DFT (r2SCAN) run on cubic Ba2CaRuO6(100) slab [#225], O termination above 2 Ba finished: work function Φ = 3.80 eV